First-principles data

GGA-PBEsol predicts that ScAlIn (F-43m) has a resistivity at 300 K of 28.3 μΩ cm.
r²SCAN predicts that VCuAl₂ (P4/mmm) has a resistivity at 300 K of 9.3 μΩ cm.
r²SCAN predicts that TiMoCu (P4/nmm) (+0.75% biaxial strain parallel to (100)) has a resistivity at 300 K of 13.3 μΩ cm.
GGA-PBEsol gives PtAuAgIn (P4₂/mmc) a resistivity at 300 K of 9.2 μΩ cm.
r²SCAN predicts that La₂PtCuGe₂ (P-6m2) has a resistivity at 300 K of 64.1 μΩ cm.
r²SCAN predicts that Pd₅InSb (P4/mmm) has a resistivity at 300 K of 14.1 μΩ cm.
GGA-PBEsol gives ZrTaSi (P4/nmm) a resistivity at 300 K of 15.7 μΩ cm.
Experimentally, Al (Fm-3m) has a resistivity of 2.655 μΩ cm (293 K, 99.99+% pure). r²SCAN gives hcp Al (P6₃/mmc) a resistivity at 300 K of 2.4 μΩ cm.
GGA-PBEsol predicts that MgCaScIn (F-43m) has a resistivity at 300 K of 24.0 μΩ cm.
r²SCAN gives ordered W₁.₅Mo₁.₅Al (Pmm2) a resistivity at 300 K of 22.3 μΩ cm.
r²SCAN predicts that Ni₂Si₃ (P6₃/mmc) has a resistivity at 300 K of 9.9 μΩ cm.
GGA-PBEsol gives AuCu₄Sn (F-43m) a resistivity at 300 K of 12.0 μΩ cm.
GGA-PBEsol predicts that TiB₃ (C2/m) has a resistivity at 300 K of 10.9 μΩ cm.
GGA-PBEsol predicts that ordered Zr₀.₅Ti₀.₅Si (Amm2) has a resistivity at 300 K of 14.4 μΩ cm.
r²SCAN predicts that Ti₂TaW₃ (P3m1) has a resistivity at 300 K of 19.2 μΩ cm.
GGA-PBEsol gives RhCu₂Ga (P4/mmm) a resistivity at 300 K of 10.5 μΩ cm.
GGA-PBEsol predicts that PdInSb (P4/nmm) has a resistivity at 300 K of 20.1 μΩ cm.
r²SCAN predicts that BaLaAg₂Sb₂ (P-3m1) (lattice parameters set to BaLaPd₂Sb₂ values) has a resistivity at 300 K of 112.1 μΩ cm.
GGA-PBEsol predicts that ScIrSn (F-43m) has a resistivity at 300 K of 60.7 μΩ cm.
Experiment gives CoB (Pnma) a resistivity of 76 μΩ cm (298 K). GGA-PBEsol gives CoB (Cmcm) a resistivity at 300 K of 12.5 μΩ cm.
r²SCAN predicts that NbV₂CN₂ (Amm2) has a resistivity at 300 K of 45.1 μΩ cm.
r²SCAN gives PdNiSi₂ (Pmm2) a resistivity at 300 K of 13.7 μΩ cm.
r²SCAN predicts that TaW (Cmmm) has a resistivity at 300 K of 7.6 μΩ cm.
GGA-PBEsol gives Ta₂WGe₂Si₄ (C222) a resistivity at 300 K of 29.9 μΩ cm.